First-principles data

P vacancy near the pseudomorphic In0.5Ga0.5As/InP(001) interface, 8.2 Å into the InP from interface 1, site bonded to 4 In / HSE06 (remark: one site in one model; this method missed its lab check) / 115In isotropic hyperfine interaction at the main spin-bearing atom, charge state 0 2700.0 MHz
Al2O3/In0.5Ga0.5As(110) interface with a nearby arsenic vacancy, interface 1 (Al2O3 on the upper (110) face of In0.5Ga0.5As), 7.1 Å into In0.5Ga0.5As, bonded to 2 Ga + 2 In / HSE06 (remark: one site in one model; this method missed its lab check) / 115In isotropic hyperfine interaction at the main spin-bearing atom, charge state -2 2272.0 MHz
near-interface C_O plus H in an a-SiO2/a-InGaZnO4 stack, 2.5 Å deep in a-InGaZnO4, measured from interface 2 / HSE06 (remark: one site in one model; its depth differs with its charge; this method missed its lab check) / 115In isotropic hyperfine interaction at the main spin-bearing atom, charge state 0 6538.6 MHz
In dangling bond (back-bonded to two P and one O) near the HfO2/In-terminated InP(001) interface, within InP at 1.0 Å from interface 2, formed by HfO2 and the lower InP(001) surface ending in a cation plane / HSE06 (remark: one site in one model; the carrier is trapped on other atoms nearby; a charge may be bound only by the small cell; this method missed its lab check) / 115In isotropic hyperfine interaction at the main spin-bearing atom, charge state 0 3916.4 MHz